Experimentally, unstrained FeCo (CuZn type, Pm-3m) has a saturation moment per atom of 2.35 μB (0 K, ordered state). DFT (PBEsol) predicts that FeCo in Pnma (on the lattice of TiCo) has a magnetization M of 2.22 μB per atom.

HSE06+D3 predicts that rhombohedral I2 La2 Pb1 in R-3m, rhombohedral (-1% biaxial strain in the (001) plane) has a calculated band gap of 0.56 eV.